First-principles data

| crystal | symmetry | method | calculated band gap with SOC [eV] |
|---|---|---|---|
| La<sub>6</sub>Ir<sub>2</sub>SeS<sub>3</sub> | C2/m, No. 12 | r2SCAN+rVV10 | 0.00 |